Calculated properties

According to r²SCAN + T-matrix, Ba on C's site in 3C-SiC (F-43m) (charge +4) (remark: not checked against measurements; the defect's scattering is probably a little low; a weak resonance can come from the cell's size) has a resonance frequency for phonon scattering of 2.2 THz.